compound  symmetry  case  method  remark  result
Li + S system (two neutral atoms in free space)  -  pair energy minus the sum of the isolated-atom energies, lowest state found  scalar-relativistic ωB97M-V  not checked against measurements  E_int at R = 0.05 Å 9863.5 eV; E_int at R = 0.07 Å 6308.6 eV; E_int at R = 0.1 Å 3764.4 eV; E_int at R = 0.125 Å 2651.7 eV; E_int at R = 0.15 Å 1962.4 eV; E_int at R = 0.2 Å 1197.9 eV
TiSi2  Fddd  substitutional In on the Ti site, cell axes in order of increasing length a, b, c  RPBE + defect scattering theory  not checked against measurements  Tr(Δρ0)/(3c) (c → 0) 38.0 μΩ cm per at.%
β-Si3N4  P6_3/m  Mg-H pair (Mg_{Si}–H_{i}), charge -1, C1 symmetry, local vibrational mode: the highest of 3 found about its light atoms, mainly a stretch of N-H  RPBE at r2SCAN's lattice  further local modes may be missing; rough, as the stretch pulls hard on its neighbours  harm. freq. 2868 cm⁻¹
initially bare Mo(110), after adsorbing 10.7 F per nm²  -  0.84 nm² cell  RPBE//r2SCAN+rVV10  r2SCAN+rVV10 missed its lab check on level shifts  surface work function 5.62 eV; change in surface work function compared with the surface before modification 1.24 eV